Computed values

## molybdenum ruthenium silicide (MoRuSi) [P-6m2, #187]
HSE06 hybrid DFT results
density of states within about 0.2 eV of the Fermi energy: 0.235 states/eV per atom
average Fermi velocity: 7.207 10⁵ m/s

## vanadium telluride (V5Te4) [I4/m, #87], at p = 6 GPa
DFT (PBEsol) results
density of states within about 0.2 eV of the Fermi energy: 0.702 states/eV per atom
maximum local spin moment: 0.000 μB

## lutetium oxide (Lu3O) [P63/mcm, #193], +1.6% biaxial strain parallel to (10-10)
r2SCAN+SOC results
density of states within about 0.2 eV of the Fermi energy: 0.833 states/eV per atom
energy difference ΔE with respect to the unstrained lattice: 4.911 meV per atom
mean in-plane normal stress in the tension-positive convention: 2.280 GPa

## Re3Se2Te4 [P-6m2, #187], fixed W3Se2Te4 cell
DFT-LDA results
density of states within about 0.2 eV of the Fermi energy: 1.001 states/eV per atom

## iron titanium silicide (FeTi2Si2) [C2/m, #12], -3% biaxial strain parallel to (001)
DFT (PBEsol) results
density of states within about 0.2 eV of the Fermi energy: 0.517 states/eV per atom
energy difference ΔE with respect to the unstrained lattice: 31.89 meV per atom
mean in-plane normal stress in the tension-positive convention: -12.41 GPa

## BIn3P4 [Imm2, #44]
v2-sregTM results
density of states within about 0.2 eV of the Fermi energy: 0.057 states/eV per atom

## In [R-3m]
DFT (PBEsol) results
density of states within about 0.2 eV of the Fermi energy: 0.469 states/eV per atom
average Fermi velocity: 12.11 10⁵ m/s

## ordered Nb0.5Ta0.5 [Cmmm, #65]
MS2 results
density of states within about 0.2 eV of the Fermi energy: 1.410 states/eV per atom
average Fermi velocity: 5.362 10⁵ m/s

## iridium nickel silicide (IrNiSi) [P4/nmm, #129]
AM05+SOC results
density of states within about 0.2 eV of the Fermi energy: 0.776 states/eV per atom

## La2Pt3Ag3 intermetallic [Amm2, #38]
optB88-vdW results
density of states within about 0.2 eV of the Fermi energy: 0.481 states/eV per atom

## niobium carbide (Nb2C) [Pnnm, #58]
revTPSS results
density of states within about 0.2 eV of the Fermi energy: 0.436 states/eV per atom

## TiVNiSi3 [Amm2]
DFT-LDA results
density of states within about 0.2 eV of the Fermi energy: 0.635 states/eV per atom

## MgCuZn2O4 [I-42m], at 6 GPa
DFT (PBEsol) results
density of states within about 0.2 eV of the Fermi energy: 0.614 states/eV per atom
spin polarisation of the electronic states near the Fermi level: -94.44 %
maximum local spin moment: 0.558 μB

## Rh5Cu2 [Immm], +1.2% uniaxial strain along [001]
r2SCAN+D3(BJ)-ATM results
remark: doubtful: the average over energy may be far from the value at the Fermi level itself, and can even change the other way
density of states within about 0.2 eV of the Fermi energy: 1.255 states/eV per atom

## platinum indium silicide (PtInSi) [P4/nmm, #129], -0.75% uniaxial deformation along [110]
TM results
density of states within about 0.2 eV of the Fermi energy: 0.313 states/eV per atom

## ordered Zr0.75Ti0.25As [P3m1, #156]
DFT (PBEsol) results
density of states within about 0.2 eV of the Fermi energy: 0.335 states/eV per atom
arithmetic mean of the Voigt and Reuss shear moduli: 72.05 GPa
Young's modulus (Voigt–Reuss–Hill average): 182.3 GPa
second-order elastic constant C11: 188.1 GPa
second-order elastic constant C12: 89.26 GPa
second-order elastic constant C13: 99.85 GPa

## cesium vanadium iodide (CsVI6) [F-43m, #216]
DFT-LDA results
density of states within about 0.2 eV of the Fermi energy: 0.997 states/eV per atom
spin polarisation of the electronic states near the Fermi level: 55.42 %
maximum local spin moment: 1.056 μB

## PtSe3TeZr [Pm, #6]
DFT-LDA results
density of states within about 0.2 eV of the Fermi energy: 0.201 states/eV per atom

## Rh3Pt2Ni intermetallic [C2/m, #12]
LDA+SOC results
density of states within about 0.2 eV of the Fermi energy: 1.805 states/eV per atom
maximum local spin moment: 0.200 μB
highest atom-resolved orbital moment m_L in absolute value: 0.012 μB

## CaPdZnGa2 [I-4m2], at 2.5 GPa
DFT (PBEsol) results
density of states within about 0.2 eV of the Fermi energy: 0.451 states/eV per atom

## V2CrCu [P4/mmm]
HSE06 hybrid DFT results
density of states within about 0.2 eV of the Fermi energy: 0.621 states/eV per atom
average Fermi velocity: 3.669 10⁵ m/s
arithmetic mean of the Voigt and Reuss shear moduli: 75.67 GPa
Young's modulus (Voigt–Reuss–Hill average): 203.4 GPa
second-order elastic constant C11: 332.6 GPa
second-order elastic constant C12: 144.9 GPa

## L10 FeNi, -2.4% uniaxial deformation along [001]
DFT (PBEsol) results
density of states within about 0.2 eV of the Fermi energy: 0.639 states/eV per atom
average Fermi velocity: 4.395 10⁵ m/s
spin polarisation of the electronic states near the Fermi level: -40.77 %
maximum local spin moment: 2.569 μB
energy difference ΔE with respect to the unstrained lattice: 3.758 meV per atom
uniaxial tensile stress (negative in compression): -5.032 GPa
experimental value: unstrained Fe0.5Ni0.5 (alloy, Fm-3m): ordered moment 2.54 μB (single crystal, for Fe, 300 K, disordered, neutron scattering)

## AuGa2 intermetallic [Fm-3m, #225]
DFT-LDA results
density of states within about 0.2 eV of the Fermi energy: 0.313 states/eV per atom
average Fermi velocity: 11.15 10⁵ m/s

## AuPbBi intermetallic [P3m1, #156], +2% equibiaxial strain in (0001), other strain components zero
DFT (PBEsol) results
density of states within about 0.2 eV of the Fermi energy: 0.439 states/eV per atom
average Fermi velocity: 8.754 10⁵ m/s
mean in-plane normal stress in the tension-positive convention: 1.412 GPa